Calculated properties

Formula & Symmetry & Theory & Result \\
\hline
tetragonal Ta$_{2}$NbMn & P4/mmm & r2SCAN meta-GGA & imaginary part of the interband dielectric function at 0.5 eV 42; imaginary part of the interband dielectric function at 0.75 eV 33; imaginary part of the interband dielectric function at 1 eV 28; imaginary part of the interband dielectric function at 1.25 eV 34; imaginary part of the interband dielectric function at 1.5 eV 32; imaginary part of the interband dielectric function at 2 eV 23 \\
orthorhombic YCrSb$_{3}$ & Pbcm & r2SCAN meta-GGA & 4d-projected electron count per Y site in the occupied bands 2.2; occupied Y 4d band centre relative to E$_{F}$ -2.89 eV; 3d-projected electron count per Cr site in the occupied bands 5.1; occupied Cr 3d band centre relative to E$_{F}$ -2.19 eV; 5s-projected electron count per Sb site in the occupied bands 1.6; occupied Sb 5s band centre relative to E$_{F}$ -9.60 eV \\
LaAgSe2 & Pm & r2SCAN+rVV10 & ⟨V$_{Bader}$⟩(Ag) 21.9 Å3; ⟨V$_{Bader}$⟩(La) 21.9 Å3; ⟨V$_{Bader}$⟩(Se) 29.3 Å3 \\
Ba2La2O5 & Pnma & r2SCAN meta-GGA & effective mass of electrons 0.61 m0 \\
rhombohedral Sc$_{4}$CoRh$_{2}$Zn & R$\bar{3}$m & r2SCAN meta-GGA & 3d-projected electron count per Sc site in the occupied bands 1.9; occupied Sc 3d band centre relative to E$_{F}$ -2.07 eV; 3d-projected electron count per Co site in the occupied bands 7.9; occupied Co 3d band centre relative to E$_{F}$ -1.92 eV; 4d-projected electron count per Rh site in the occupied bands 8.4; occupied Rh 4d band centre relative to E$_{F}$ -2.77 eV \\
C13H9N4S3 & P-1 & r2SCAN+rVV10 & 3p-projected electron count per S site in the occupied bands 3.6; centre of gravity of the occupied S 3p states with respect to the top of the valence band -5.08 eV \\
Ag2PtBr8 & C2/m & HSE06 hybrid DFT & calculated E$_{g}$ 1.88 eV \\
orthorhombic Cs$_{2}$MnSiSe$_{4}$ & Fddd & r2SCAN+rVV10 shifted to the HSE06 gap & n$_{∞}$ 2.06; ε$_{∞}$ 4.23; real refractive index (589 nm) 2.14; optical birefringence (λ → ∞) 0.115; Δn(589 nm) 0.134; Abbe no. 18 \\